DFT results

According to r²SCAN+rVV10//rev-vdW-DF2, H transfer from adsorbed N2H4 to adsorbed acac, giving Hacac* + NH2NH*, on Ir(111) (Hacac: acetylacetone (enol), acac: acetylacetonate) (remark: the same calculation in rev-vdW-DF2 missed its lab check) has a barrier height from the separately adsorbed reactants of 0.18 eV. According to DFT (PBEsol), the band of the bend of OH bonded to Si (mixed with the Si-O stretch of OH bonded to Si; the lower in wavenumber of 2 such; 3 modes per cell) at the reacting site before the step O-H* + Si(nPr)Cl3 → O-SiCl3* + C3H8 on Q³ α-cristobalite SiO2(101) surface (4.9 SiOH nm⁻²) (slab model with a cell area of 1.6 nm²) (remark: not checked against measurements; rough, from few k-points) has an IR intensity per cell summed over both in-plane directions of 250 km/mol. According to RPBE//rev-vdW-DF2, *TiNCl2 → *TiNCl + *Cl on the N/Ti-terminated TiN(100) facet has a forward barrier Ea,fwd, referenced to the adsorbed reactant of 1.44 eV. At the ωB97M-V//ωB97X-D3(BJ) level, the gas-phase dissociative ionization e⁻ + FeCp(CO) → Fe(CO) + Cp⁺ + 2 e⁻ (remark: not checked against measurements; a ground state's spin is unsure) shows a 0 K thermochemical threshold energy of 12.44 eV. At the PBE0-D3(BJ) level, the gas-phase reaction Ge(NEtMe)2 → GeH(NEtMe) + MeN=CHMe (remark: not checked against measurements) shows a single-step enthalpy barrier at 298 K of 143.4 kJ mol⁻¹ and an entropy change from reactants to transition state at 298 K and 1 bar, one step of 11 J/(mol K). At the RPBE on r²SCAN geometries level, zirconium in place of an tantalum atom in amorphous Ru50Ta50 (average over sites) (remark: not checked against measurements; a learned potential made the glass; only 2 sites gave a value; sites were chosen for an easy hop of the host's atom) shows a binding energy with an adjacent tantalum vacancy, positive when binding is favorable of 0.24 eV and an energy barrier for hopping into an adjacent Ta vacancy of 0.47 eV. At the transition-state theory on ωB97M(2)//PBE0-D3(BJ) level, the gas-phase reaction Cu(dmap)2 + NH3 → Cu(NH2)(dmap) + Hdmap (dmap: 1-dimethylamino-2-propoxo) (remark: not checked against measurements; the saddle lies below the separated products; the barrier from the reactants' complex may be much higher) shows a lg(k′/s⁻¹) at 200 °C and 100 Pa coreactant partial pressure, pseudo-first-order of -3.8, a lg(k′/s⁻¹) at 300 °C and 100 Pa coreactant partial pressure, pseudo-first-order of -2.8 and a lg(k′/s⁻¹) at 400 °C and 100 Pa coreactant partial pressure, pseudo-first-order of -2.1. At the r²SCAN-D4//ωB97X-D3(BJ) level, the gas-phase dipolar dissociation e⁻ + Mo(PH3) → PH3⁺ + Mo⁻ + e⁻ (remark: not checked against measurements; a species has a lower, rearranged form) shows a 0 K thermochemical threshold energy of 9.55 eV. At the PBEsol (partly with r²SCAN force constants) + T-matrix and Boltzmann transport level, the point defect O_i in beta-silicon nitride (uncharged defects, mean over crystal directions) (remark: the same calculation in r2SCAN missed its lab check; this method makes the pure crystal's conductivity far too high) shows a kL (300 K, defect conc. 1e17 cm⁻³) of 163 W m-1 K-1, a lattice component of the thermal conductivity at room temperature with 1 × 10¹⁸ defects per cm³ of 162 W m-1 K-1, a κph (T = 300 K, n_def = 1 × 10¹⁹ cm⁻³) of 151 W m-1 K-1, a lattice thermal conductivity κL (300 K, 1e20 defects/cm³) of 108 W m-1 K-1 and a κph (T = 300 K, n_def = 1 × 10²¹ cm⁻³) of 52.5 W m-1 K-1. According to r²SCAN+rVV10, one triplet O2 molecule in organosilicate glass (SiCOH) with 25% of the bridging O atoms replaced by CH2 (Si32C16O48H32 supercell) (static geometry at the minimum-energy site of one simulation cell, centre 3.05 Å from the closest atom of the guest-free glass, closest contact O···H = 2.65 Å) (remark: the glass is a bond-switching model; the search can miss sites where the gas takes an electron or reacts) has a q_Bader(molecule) of -0.02 e, a molecular spin moment ratio μ_mol/μ_free of 0.99, a separation of the bonded atoms in the molecule of 1.225 Å, a maximum atomic displacement of the glass of 0.04 Å and a strain energy of the glass network of 0.00 eV. According to ωB97X-D3(BJ), gaseous IrO2Cl⁻ (doublet, anion of: chlorodioxoiridium) has an ω_1 (harmonic, 6 modes in ascending order) of 152 cm^-1, an ω_2 (harmonic, 6 modes in ascending order) of 178 cm^-1, an ω_3 (harmonic, 6 modes in ascending order) of 261 cm^-1, an ω_4 (harmonic, 6 modes in ascending order) of 375 cm^-1, an ω_5 (harmonic, 6 modes in ascending order) of 901 cm^-1 and an ω_6 (harmonic, 6 modes in ascending order) of 987 cm^-1. At the HSE06 ΔSCF on r²SCAN geometries level, a hydroxyl's O at an O vacancy holding two H (charge +2) in amorphous In-Ga-Zn oxide (In:Ga:Zn = 5:1:6) (remark: a learned potential made the glass; without the cell's charged background, about 0.2 eV higher per unit of positive charge; some sites include a lasting rearrangement of the glass) shows an average O 1s chemical shift from the mean oxygen binding energy in the defect-free film (4 sites) of 1.40 eV, a lowest O 1s core-level shift among 4 sites, relative to the mean O 1s binding energy of the defect-free film of 0.88 eV and an O 1s BE shift vs. the defect-free film's O mean (highest of 4 sites) of 1.75 eV.